First-principles data

Calculations on HfSnO4 (space group Cmmm) with MACE-MPA-0 (machine-learned potential) yield an energy relative to the R-3m structure of -134.0 meV/atom.
Calculations on ordered Mg0.75Zn0.25O (space group Pm-3m) with r²SCAN (remark: doubtful: it includes the strain energy of another functional's geometry) yield an energy relative to the R-3m structure of -2.55 meV/atom.
With revPBE+D3(BJ), we obtain for AuAg3 (space group P63/mmc) (remark: doubtful: it includes the strain energy of another functional's geometry) an energy relative to the R-3m structure of -11.38 meV/atom.
Calculations on HfSnS4 (space group I41/a) with DFT-LDA (remark: doubtful: it includes the strain energy of another functional's geometry) yield an energy relative to the R-3m structure of -191.2 meV/atom.
Calculations on CdCl2 (space group P-3m1) with PET-MAD-S 1.6+D3(BJ) (machine-learned potential) yield an energy relative to the R-3m structure of 3.27 meV/atom.
With WC, we obtain for L10 NiFe (remark: doubtful: it includes the strain energy of another functional's geometry) an energy relative to the R-3m structure of -89.25 meV/atom.
Calculations on ordered Sn0.5Ge0.5 (space group P63mc) with GGA-PBEsol yield an energy relative to the R-3m structure of -46.59 meV/atom.
With GGA-PBE, we obtain for hexagonal gallium phosphide an energy relative to the R-3m structure of -122.1 meV/atom.
Calculations on ordered Si0.5Sn0.5 (space group Pm-3m) with SCAN (remark: doubtful: it includes the strain energy of another functional's geometry) yield an energy relative to the R-3m structure of 417.1 meV/atom.
With BLYP, we obtain for titanium monosulfide (TiS) (space group P63mc) (remark: doubtful: it includes the strain energy of another functional's geometry) an energy relative to the R-3m structure of 218.0 meV/atom.
With GGA-PBEsol, we obtain for Cd2SeTe (space group P-4m2) an energy relative to the R-3m structure of -106.6 meV/atom.
Calculations on magnesium peroxide (MgO2) (space group P42/mnm) with GGA-PBEsol (remark: doubtful: it includes the strain energy of another functional's geometry) yield an energy relative to the R-3m structure of 850.5 meV/atom.
With PW91, we obtain for zinc-blende Si0.5Ge0.5 (remark: doubtful: it includes the strain energy of another functional's geometry) an energy relative to the R-3m structure of 4.43 meV/atom.
With LAK, we obtain for HfZrO4 (space group P21/c) (remark: doubtful: it includes the strain energy of another functional's geometry) an energy relative to the R-3m structure of -59.72 meV/atom.
With DFT-LDA, we obtain for simple cubic antimony (started as Pm-3m) (remark: doubtful: it includes the strain energy of another functional's geometry) an energy relative to the R-3m structure of 0.01 meV/atom.
With rev-vdW-DF2, we obtain for ScHO2 (space group P63/mmc) an energy relative to the R-3m structure of 2.08 meV/atom.